MnTiO4 [Cmmm] | DFT-r2SCAN | bulk modulus: 244 GPa